DFT results

We ran r²SCAN+rVV10 on vacancy-compensated Y-doped Pca2₁ HfO2, Y on 6.25% of cation sites and vacancies on 1.56% of O sites ((111) film at +2% biaxial strain, one quasi-random Hf30Y2O63 cell) and found that its mean BEC of Y is 3.95 e, its mean BEC of Hf is 5.17 e and its mean BEC of O is -2.59 e. When AuPb3 (space group I-42m) (r2SCAN structure) is calculated with r²SCAN with spin–orbit coupling + Boltzmann transport with a constant mean free path (remark: the same calculation in r2SCAN missed its lab check), the 295 K Hall concentration (unsigned, from the mean Hall coefficient) is 2.44 ×10²² cm⁻³ and the Hall mobility per nm of mean free path at 295 K is 0.938 cm2/V·s. We ran HSE06 on r²SCAN geometries on an In atom (bonded to 6 O; 2.82 Å from the defect) at interstitial H (charge -1; as a hydroxyl; nearest metals Zn at 2.6 Å, In at 2.7 Å, In at 2.8 Å, Zn at 2.9 Å and In at 3.1 Å) in amorphous indium zinc oxide with an atomic In:Zn ratio of 2:1 (remark: such values missed their lab check, which had only other elements; a learned potential made the glass; it may ionize in a larger cell; metals trap two of the electrons, and in HSE06 such forms are almost never as stable as charge +1; the sign means little, as η is near 1) and found that its nuclear quadrupole interaction constant C_Q(¹¹⁵In) is 196 MHz. When vacancy-compensated Gd-doped Pca2₁ ZrO2, Gd on 6.25% of cation sites and vacancies on 1.56% of O sites ((001) film at -1% biaxial strain, one quasi-random Zr30Gd2O63 cell, single domain, axis 1 the long one and 3 along the polarization as counted from fluorite) is calculated with r2SCAN meta-GGA (remark: not checked against measurements; functionals disagree widely), the d33,f (clamped film, out-of-plane) is -1.64 pm/V.